Computed values

Calculations on Ni-substituted Ti(0001) (one host atom replaced in the top layer) with r2SCAN+rVV10 on rescaled rev-vdW-DF2 geometries (remark: the same calculation in rev-vdW-DF2 missed its lab check on pure metals; magnetic, but relaxed without spin) yield a Ni-for-Ti replacement energy (reference states: ferromagnetic solid for Ni, elemental solid for Ti) of -0.58 eV and an energy change on moving the impurity to this site from an equivalent site 4.5 Å below the surface of -0.54 eV.